Calculated properties

When a neutral Pt-on-Si antisite in YPtSi in Pnma (24-atom cell) is calculated with HSE, the D(E) averaged from about 0.4 eV below to about 0.4 eV above E$_{F}$ is 0.368 states/eV per atom.
We ran N12 on In$_{4}$RuLa in Pmma and found that its D(E) averaged from about 0.4 eV below to about 0.4 eV above E$_{F}$ is 0.505 states/eV per atom.